First-principles data

- Sb2TaNbC4 (space group P3m1), 2 + 2 superlattice: r²SCAN+D3(BJ) formation energy per atom 0.60 eV per atom